According to optB86b-vdW, tetragonal Mn8Sn (I4/mmm) has an average DOS within approximately ±0.2 eV of the Fermi level of 1.191 states/eV per atom. According to GGA-PBEsol, Pd2B (Pnnm) (+0.75% biaxial strain in the (001) plane) has an average DOS within approximately ±0.2 eV of the Fermi level of 0.269 states/eV per atom, a strain energy per atom of 1.126 meV/atom and a mean in-plane stress σ_∥ (positive = tensile) of 1.983 GPa.